Calculated properties

CAM-B3LYP predicts that ScAlTa2O8 in Imm2 has a computed band gap of 7.59 eV. r2SCAN predicts that Sn$_3$In$_7$ in C2/m has a volume of 26.8 Å³/atom. DD-r2SCANH predicts that ScAs$_3$Se$_6$ in R3m has a computed smallest direct gap of 1.038 eV. DD-RSH-CAM+SOC predicts that HfNa$_2$Br$_6$ in C2/m has a computed band gap of 5.75 eV.